{"formula": "Ga5InP4Sb2", "sg": "Pmm2", "xc": "DFT-LDA", "calculated minimum direct band gap [eV]": 0.182}